Calculated properties

[DFT (PBEsol)] N transport along the (10-13)/[1-210] symmetric tilt grain boundary in hexagonal close-packed Ru (remark: the same calculation in r2SCAN missed its lab check): ΔE for moving the solute from its most stable bulk Ru site to the segregation site (negative = downhill) = -1.34 eV
[binary-encounter-Bethe (BEB) theory on G0W0 levels//ωB97X-D3(BJ)] gaseous ZnMe2(NMe3), name: dimethyl(trimethylamine)zinc (remark: this method missed its lab check): maximum total EI cross section = 21.2 Å²
[rev-vdW-DF2] the reaction Pt(CH3)2(CO)2* → Pt(CH2)(CH3)(CO)2* + H* on Si-terminated PtSi(011) (axes b < a < c) precovered with 5.7 I per nm², 1.58 nm² cell (remark: the surface itself rearranges): transition-state C–H bond length for the bond being broken = 1.28 Å, abs(ν_imag) at the TS, rigid slab = 678 1/cm, total net Bader charge of the adsorbed species in the TS geometry = -0.29 e, zero-point vibrational energy correction to the forward reaction barrier = -0.18 eV
[DFT (r2SCAN)] β-gallium(III) oxide [C2/m, No. 12], Ni_Ga, Ga_oct site, defect charge +1: distance between Ni and its nearest O neighbour = 1.88 Å, spring constant for stretching between nickel and the closest oxygen atom = 8.2 eV/Å², d(Ni–O) for the 2nd–4th nearest O atoms = 1.90 Å, Ni–O stretching force constant for the 2nd to 4th nearest O atoms = 7.3 eV/Å², distance from Ni to each of its 5th through 6th closest O neighbors = 1.94 Å, radial spring constant between nickel and the 5th to 6th closest oxygen atoms = 4.9 eV/Å²